formula; case; functional; remark; stable charge state at the a-Si3N4 VBM [e]; stable charge state with the Fermi level at the conduction band minimum of a-Si3N4 [e]
interstitial O near the interface of SiO2 on Si3N4; 5.8 Å into the amorphous SiO2 from interface 1, bonded to 1 O + 1 Si at charge 0, bonded to 2 Si at charge -2; HISS; "one site in one model; shallow levels aren't counted; the defect moves or rebonds away from this site; its depth differs with its charge"; 0.00; -2
missing N atom near the interface of amorphous Al2O3 with amorphous Si3N4; site in the amorphous Si3N4 film, 4.1 Å off interface 2, CN = 2 (Si); HSE06 hybrid DFT; "one site in one model; shallow levels aren't counted; its rebonding leaves an atom further out short of a bond"; 3; -1